Simulation summary

SrZrN2 in R-3m, +1.2% biaxial strain in the (0001) plane / GGA-PBEsol / volume: 14.5 Å³/atom
K2MoCl4Br2 in I4/mmm / PET-OMat-S (machine-learned potential) / volume: 30.1 Å³/atom